Task: estimate the HSE result for a F dopant on an O site paired with a N dopant on an O site in hexagonal La$_{2}$O$_{3}$ (space group P$\bar{3}$m1) (charge -1, spin 1/2, on the O site with 6 La at a mean 2.73 Å and the O site with 4 La at a mean 2.39 Å, about Cs symmetry, nucleus: La with 1 N at 2.33 Å, 5 O at 2.35 to 2.89 Å and 1 F at 2.82 Å, 3.73 Å from the atom with the most spin, mean of 2 alike) (remark: hardly checked against measurements for such a metal; this charge is never the stable one; the defect's images may have set the spin's place; the orbital term is left out, and may be large; the isotropic part lacks core polarization).
Answer: smallest-magnitude principal value of the HFC tensor A(¹³⁹La) -9.49 MHz, middle eigenvalue of the ¹³⁹La hyperfine interaction tensor (ordered by absolute value) -13.8 MHz and ¹³⁹La A-tensor principal component (largest in magnitude) -16.4 MHz

Q: What does HSE give for N_Si with additional H near the SiO$_{2}$/Si(001) interface of model 3 (0.8 Å into the a-SiO$_{2}$ from interface 1) (remark: one site in one model; one charge is only metastable; the passivant doesn't stay bonded at the defect; its depth differs with its charge; this method missed its lab check)?
A: The trap energy E$_{T}$ − E$_{V}$ for the +2/0 transition, referenced to the Si valence band is -0.81 eV and the trap energy E$_{T}$ − E$_{V}$ for the +1/0 transition, referenced to the Si valence band is -1.69 eV.

Task: estimate the ωB97M-V/SMD//B3LYP-D4 result for the aqueous-phase scission of the Si-C linkage by HF in the Si(OH)$_{3}$-CH$_{3}$ cluster representing a low-κ SiCOH dielectric (1 further explicit water, etchant at 1 mol/L, an alternative to the lowest path found, dissociative path) (remark: this method missed its lab check; rough, as a constrained structure stands in for a saddle).
Answer: Gibbs free energy barrier at 25 °C (largest rise from the reactants or any preceding minimum) 186.8 kJ/mol

Q: What does PBE0-D3(BJ)/SMD//B3LYP-D4 give for the aqueous cleavage of the Si-O bond of SiF3-OSiH3 (a cluster model of SiO2) by H2F3⁻ (3 further explicit waters, etchant at 1 mol/L, associative path) (remark: this method missed its lab check)?
A: The free energy of the second transition state (Si-F bond formation with 4 hydrogen transfers) with respect to the isolated reactants at 25 °C is 16.9 kJ/mol, the Gibbs free energy of the second intermediate (adduct) relative to the separated reactants at 25 °C is -26.1 kJ/mol and the ΔG(TS3, Si–O cleavage) vs. separated reactants at 25 °C is -6.4 kJ/mol.

Task: estimate the ωB97M-V//ωB97X-D3(BJ) result for gas-phase ligand exchange between BH$_{2}$Br and SiH$_{4}$ to form BH$_{3}$ and SiH$_{3}$Br.
Answer: ratio of the Eckart tunneling-corrected to the uncorrected rate constant for the highest TS at 100 °C 1.1, ratio of the Eckart tunneling-corrected to the uncorrected rate constant for the highest TS at 200 °C 1, ratio of the Eckart tunneling-corrected to the uncorrected rate constant for the highest TS at 300 °C 1 and ratio of the Eckart tunneling-corrected to the uncorrected rate constant for the highest TS at 400 °C 1

Q: What does optB88-vdW//rev-vdW-DF2 give for adsorbed RhCl(CO)$_{2}$ on Rh(111) with preadsorbed Zn at 15.9 atoms/nm² (surface cell area 1.01 nm²) (remark: the same calculation in rev-vdW-DF2 missed its lab check on clean surfaces; it may split as it lands)?
A: The E$_{ads}$ (negative if bound) is -2.28 eV and the adsorption energy difference from the bare surface (positive if weaker) is 1.25 eV.

Task: estimate the RPBE at r2SCAN's lattice result for Hf on Al's site next to Si on Al's site in α-Al2O3 (space group R-3c) (charge 0, C3 symmetry).
Answer: average Si–O bond length over 3 bonds to the defect Si 1.732 Å

Task: estimate the DD-RSH-CAM result for a Sr dopant on an Al site in CuAu-I Ga$_{0.5}$Al$_{0.5}$As (atomically ordered alloy) (remark: a lower state may be missing; this method missed its lab check on levels).
Answer: E$_{ZPL}$ (electron capture, initial charge 0) 1.33 eV, reorganization energy for electron capture by the q = 0 defect 0.27 eV, average vibrational quantum for electron capture by a centre of charge 0 20 meV, classical NMP barrier (e⁻ capture, initial charge state 0) 1.05 eV, vertical emission energy for radiative electron capture by the 0 state 1.06 eV and 300 K emission peak width (FWHM) for capture of a CBM electron by the 0 charge state 0.28 eV

Q: What does HSE give for a Mg dopant on a Ga site paired with a Mg dopant on a Ga site in cubic GaP (charge -1, spin 1/2, about C2v symmetry, nucleus: P with 2 Ga at 2.30 to 2.31 Å and 2 Mg at 2.49 to 2.50 Å, with the most spin) (remark: probably depends on the cell's size)?
A: The site spin magnetisation (Voronoi-cell integration) is 0.338 electrons, the PAW-sphere s spin population of the atom is 0.006 electrons, the l = 1 component of the spin population in the atom's PAW sphere is 0.195 electrons and the integrated d spin density inside the atomic PAW sphere is 0.001 electrons.

Task: estimate the ωB97M-V/C-PCM//B3LYP-D4 result for the aqueous cleavage of the Si-O bond of Si(CH3)(OH)2-OSi(OH)3 (a cluster model of a low-k organosilicate) by OH⁻ with N(CH3)4⁺ (3 further explicit waters, etchant at 1 mol/L, its parts already together, associative path) (remark: this method missed its lab check).
Answer: Gibbs free energy of association of the separated reactants into the reactant complex at 25 °C -42.7 kJ/mol, G$_{rel}$ of the 1st TS (forming Si–O bond, 25 °C, zero at separated reactants) 13.6 kJ/mol, G(adduct intermediate) − G(separated reactants) at 25 °C -1.4 kJ/mol, ΔG of TS2 vs. separated reactants (Si–O cleavage, 25 °C) 24.7 kJ/mol and G$_{rel}$ of the product complex (25 °C, reference: infinitely separated reactants) -30.3 kJ/mol

Q: What does r2SCAN on HSE06 geometries give for a N dopant on an O site paired with interstitial Na in quartz (SiO$_{2}$) (space group P3$_{2}$21) (charge -1, spin 1/2, about C1 symmetry, nucleus: O with 2 Si at 1.59 to 1.71 Å, 1.71 Å from the atom with the most spin) (remark: this charge is never the stable one; in a test radical the isotropic part was over 25% off the all-electron value)?
A: The Fermi contact hyperfine coupling a$_{iso}$ of ¹⁷O is -140 MHz and the axial component of the ¹⁷O hyperfine tensor, (A∥ − A$_{iso}$)/2 is -18.6 MHz.

Task: estimate the r2SCAN on rescaled RPBE geometries result for He bound to a monovacancy in Co (space group P6$_{3}$/mmc) (ferromagnetic, vacancy population at thermodynamic equilibrium, under 1 bar He, assuming no compound forms) (remark: not checked against measurements; this functional tends to overestimate metals' moments).
Answer: log₁₀ solubility of He (He/host atomic ratio) at 100 °C -61.8, log₁₀ solubility of He (He/host atomic ratio) at 400 °C -36.9 and log₁₀ solubility of He (He/host atomic ratio) at 800 °C -25.3